Simulation summary

r2SCAN gives C replacing N (C_N) in AlGa3N3P in R3m, rhombohedral (substituted fraction x = 1/12) a net spin moment of the cell of 1 μB and a largest spin moment on one atom of 0.375 μB. HSE06 gives intermetallic PdAgSn2 in P-3m1, trigonal a density of states within about 0.2 eV of the Fermi level of 0.300 states/eV per atom and a mean Fermi velocity of 11.61 10⁵ m/s. HSE06 predicts that a neutral vacant Zn site (Va_Zn) in intermetallic Ca4Cu3Zn in Pmm2, orthorhombic (32 atoms per supercell, pure elements as reference) (remark: doubtful: it includes the strain energy of another functional's geometry) has a formation energy of 0.7 eV. r2SCAN predicts that S replacing O (S_O) (next to 2 Hf and 1 W) in hafnium tungsten titanium oxide (Hf2WTiO8) in C2, monoclinic (substituted fraction x = 1/24) has a net spin moment of the cell of 5.976 μB. r2SCAN gives sodium technetium chloride (NaTcCl6) in R-3m, rhombohedral a density of states within about 0.4 eV of the Fermi level of 1.000 states/eV per atom. r2SCAN+SOC gives Zn replacing In (Zn_In) (8-fold site) in intermetallic La9Ru4In5 in I4/mmm, tetragonal (substituted fraction x = 1/10) a density of states within about 0.4 eV of the Fermi level of 0.741 states/eV per atom. GFN1-xTB (tight binding) predicts that InGa2AlP2As2 in Fmm2 has a volume of 23 Å³ per atom. HSE06 gives the (11-20) surface of lanthanum lutetium oxide (LaLuO3) in P63/mmc, hexagonal (5.7 Å thick layer) an electron affinity of 1.4 eV. PBEsol+SOC gives a neutral vacant As site (Va_As) in AuAsO4 in I-4, tetragonal (48-atom simulation cell) (remark: doubtful: the moment doesn't fit the electron count, so bands are partly filled on this k-mesh) a net spin moment of the cell of 4.839 μB, a largest spin moment on one atom of 0.784 μB and a largest orbital moment on one atom, in size of 0.011 μB. PBEsol gives intermetallic Rh4Co6NiRu in P-1, triclinic a formation energy of 0.1 eV per atom. r2SCAN predicts that V2SrP4O14 in P-1, triclinic has a lattice constant a of 4.812 Å, a lattice constant b of 7.138 Å and a lattice constant c of 7.871 Å. r2SCAN predicts that neutral antisite Co on the Sc sublattice (Co_Sc) in intermetallic Sc2CoAl3 in P63/mmc, hexagonal (36-atom simulation cell) has a spin polarisation near the Fermi level of -9.95 % and a largest spin moment on one atom of 1.819 μB.